Calculated properties

BaSrTi2O6 (I4mm)
functional: rigid-ion Morse (force field)
remark: doubtful: the cell and its end members may not have kept one structure
BaTiO3–SrTiO3 mixing energy (P4mm endmembers as reference): 5.880 meV per atom